{"formula": "Fr2TaSCl5", "sg": "I4mm", "xc": "r²SCAN+rVV10 shifted to the HSE06 gap", "threshold energy for direct absorption of 1 per micrometer [eV]": 4.00, "calculated offset of the absorption onset above the band gap [eV]": 0.59, "threshold energy for direct absorption of 10 per micrometer [eV]": 4.09, "589 nm absorption coefficient due to k-conserving transitions [per μm]": 0.00, "ideal solar cell efficiency for a 0.5 μm thick absorber with direct absorption only [%]": 0.3}
{"formula": "C10H18Cl3N2O5Tb", "sg": "P-1, No. 2", "xc": "r²SCAN+rVV10 shifted to the HSE06 gap", "remark": "4f levels left out", "threshold energy for direct absorption of 1 per micrometer [eV]": 3.92, "calculated offset of the absorption onset above the band gap [eV]": 0.02, "threshold energy for direct absorption of 10 per micrometer [eV]": 4.00, "589 nm absorption coefficient due to k-conserving transitions [per μm]": 0.00, "ideal solar cell efficiency for a 0.5 μm thick absorber with direct absorption only [%]": 0.1}
{"formula": "C22H22CuN8O4", "sg": "P-1", "xc": "r²SCAN+rVV10 shifted to the HSE06 gap", "threshold energy for direct absorption of 1 per micrometer [eV]": 4.15, "calculated offset of the absorption onset above the band gap [eV]": 0.55, "threshold energy for direct absorption of 10 per micrometer [eV]": 4.45, "589 nm absorption coefficient due to k-conserving transitions [per μm]": 0.00, "ideal solar cell efficiency for a 0.5 μm thick absorber with direct absorption only [%]": 0.1}
{"formula": "24R-ZnS", "sg": "R3m", "xc": "r²SCAN shifted to the HSE06 gap", "threshold energy for direct absorption of 1 per micrometer [eV]": 3.42, "calculated offset of the absorption onset above the band gap [eV]": 0.03, "threshold energy for direct absorption of 10 per micrometer [eV]": 4.61, "589 nm absorption coefficient due to k-conserving transitions [per μm]": 0.00, "ideal solar cell efficiency for a 0.5 μm thick absorber with direct absorption only [%]": 1.6}